| compound | case | functional | remark | result |
|---|---|---|---|---|
| amorphous Al2O3 on amorphous Si3N4 | O atom (bonded to 3 Al at 1.74 to 1.81 Å; 4.7 Å into the amorphous Al2O3 from the interface) in a stack | PBEsol ΔSCF on HSE06 geometries | atoms' shifts narrowly missed their lab check; one small model of the interface | O 1s core-level shift with respect to the mean binding energy in the a-Al2O3 interior 0.26 eV; initial-state (IS) term of the O 1s core-level shift (CLS) with the mean line inside the amorphous Al2O3 taken as zero 0.17 eV; final-state part of the O 1s CLS (vs. a-Al2O3 interior mean) 0.09 eV |
| amorphous InGaZnO4 of low density (5.53 g/cm³) | O atom (neighbours Ga at 1.82 Å (which has 4 O), Ga at 1.89 Å (5 O), Zn at 2.01 Å (5 O)), defect-free, quenched sample 6 | LAK ΔSCF on r²SCAN geometries | not checked against measurements; a learned potential made the glass | core-electron binding energy shift ΔCEBE of O 1s from the O mean in the defect-free film -0.25 eV |
| bare (100)-oriented silicon surface with asymmetric dimers in a primitive (2×2) pattern | O atom (in CHO2; bonded to C) of reacted HCOOH (split into CHO2 (on Si) and H (on Si)), coverage 0.85 per nm² | HSE06 ΔSCF on r²SCAN+rVV10 geometries | not checked against measurements; other products may be lower; less sure, as electrons probably drifted into a level that the hole pulls down | O 1s core-level shift (CLS) from the line of O bound to C in gas-phase HCOOH -2.01 eV |
| amorphous In-Zn oxide (In:Zn = 5:1) | O atom (of a hydroxyl; neighbours In at 2.24 Å (which has 6 O), In at 2.27 Å (6 O), In at 2.33 Å (6 O); H at 1.007 Å; 1.01 Å from the defect) at interstitial H (charge +1; as a hydroxyl; nearest metals Zn at 2.2 Å, In at 2.5 Å, In at 2.5 Å, Zn at 2.7 Å and In at 2.8 Å) | HSE06 ΔSCF on r²SCAN geometries | a learned potential made the glass; without the cell's charged background, about 0.2 eV higher per unit of positive charge | core-electron binding energy shift ΔCEBE of O 1s from the O mean in the defect-free film 1.18 eV |
| amorphous In-Ga-Zn-O (In:Ga:Zn = 1:3:2) | O atom (neighbours Ga at 1.83 Å (which has 3 O), Zn at 1.89 Å (4 O), Zn at 2.08 Å (4 O); 2.8 Å from the defect) at an O vacancy holding two H (charge 0; as two H on metals; the missing O was bonded to 2 Ga and 1 Zn; nearest metals Ga at 1.7 Å, Zn at 2.0 Å, Ga at 2.0 Å, Ga at 3.1 Å and In at 3.4 Å) | HSE06 ΔSCF on r²SCAN geometries | not checked against measurements; a learned potential made the glass | core-electron binding energy shift ΔCEBE of O 1s from the O mean in the defect-free film -0.29 eV |
| amorphous In-Ga-Zn-O (In:Ga:Zn = 5:1:6) | O atom (neighbours Zn at 1.95 Å (which has 5 O), Zn at 2.04 Å (5 O), In at 2.15 Å (5 O), In at 2.27 Å (5 O); 2.74 Å from the defect) at interstitial H (charge -1; as H on metal; nearest metals In at 1.8 Å, Zn at 2.2 Å, Zn at 2.5 Å, Zn at 3.2 Å and In at 3.3 Å) | HSE06 ΔSCF on r²SCAN geometries | not checked against measurements; a learned potential made the glass; usually not the lowest form at this charge; without the cell's charged background, about 0.2 eV higher per unit of positive charge | core-electron binding energy shift ΔCEBE of O 1s from the O mean in the defect-free film -0.77 eV |
| amorphous In-Zn-O with In:Zn = 1:5 | O atom (neighbours Zn at 1.95 Å (which has 4 O), Zn at 2.01 Å (4 O), Zn at 2.01 Å (4 O), In at 2.19 Å (5 O)), defect-free, quenched sample 2 | r²SCAN ΔSCF | not checked against measurements; a learned potential made the glass | core-electron binding energy shift ΔCEBE of O 1s from the O mean in the defect-free film 0.08 eV |
| amorphous In-Zn-O with In:Zn = 1:3 | O atom (of a hydroxyl; neighbours Zn at 1.97 Å (which has 5 O), In at 2.10 Å (6 O); H at 1.011 Å; 1.01 Å from the defect) at interstitial H (charge +1; as a hydroxyl; nearest metals Zn at 2.3 Å, In at 2.5 Å, Zn at 2.7 Å, Zn at 2.7 Å and Zn at 2.8 Å) | HSE06 ΔSCF on r²SCAN geometries | a learned potential made the glass; includes a lasting rearrangement of the glass; without the cell's charged background, about 0.2 eV higher per unit of positive charge | core-electron binding energy shift ΔCEBE of O 1s from the O mean in the defect-free film 0.78 eV |
| Si(001)/nitrided SiO2/HfO2 stack | O atom (bonded to 2 Si at 1.66 to 1.87 Å with an angle of 118°; 2.8 Å from the defect's centre; 1.3 Å into the amorphous SiO2 from the Si/SiO2 interface at the channel's upper face) at a Si dangling bond (backed by three Si) (charge -1; 0.5 Å into the Si from the Si/SiO2 interface at the channel's upper face) in a stack | r²SCAN ΔSCF on HSE06 geometries | atoms' shifts narrowly missed their lab check; one small model of the interface | O 1s XPS chemical shift from the mean line inside the amorphous SiO2 on the top face of the channel in the defect-free stack -2.50 eV |
| amorphous In-Ga-Zn-O (In:Ga:Zn = 1:1:2) | O atom (neighbours Ga at 1.91 Å (which has 3 O), Zn at 2.11 Å (4 O), In at 2.12 Å (5 O), In at 2.31 Å (6 O); 2.36 Å from the defect) at an O vacancy (charge 0; the missing O was bonded to 1 In, 1 Ga and 1 Zn; nearest metals Ga at 1.4 Å, In at 1.8 Å, Zn at 2.4 Å, Zn at 3.2 Å and Zn at 3.3 Å) | HSE06 ΔSCF on r²SCAN geometries | not checked against measurements; a learned potential made the glass | core-electron binding energy shift ΔCEBE of O 1s from the O mean in the defect-free film -0.64 eV |
| amorphous HfO2 capped with amorphous La2O3 | O atom (bonded to 3 Hf at 2.17 to 2.24 Å and 1 La at 2.50 Å; 0.8 Å into the amorphous HfO2 from the interface) in a stack | HSE06 ΔSCF | atoms' shifts narrowly missed their lab check; one small model of the interface; includes this model's interface dipole | O 1s core-level shift with respect to the mean binding energy in the a-La2O3 interior 1.34 eV |
| monoclinic HfO2(001) on amorphous SiO2 | O atom (bonded to 2 Si at 1.69 to 1.70 Å and 1 Hf at 2.32 Å; 6.4 Å from the defect's centre; 0.6 Å into the amorphous SiO2 from the interface) at interstitial H (charge +1; 0.4 Å into the amorphous SiO2 from the interface) in a stack | PBEsol ΔSCF on HSE06 geometries | atoms' shifts narrowly missed their lab check; one small model of the interface | O 1s core-level shift relative to the same atom in the defect-free structure 0.18 eV; initial-state O 1s binding energy shift relative to the same atom in the defect-free structure 0.18 eV; final-state contribution to the O 1s core-level shift relative to the same atom without the defect 0.00 eV |